DFT results

NaCaF3 [Im-3, cubic]
functional: r2SCAN
average volume per atom: 14.9 Å3/atom

V2NiP [I-4]
functional: PBE
average volume per atom: 12.3 Å3/atom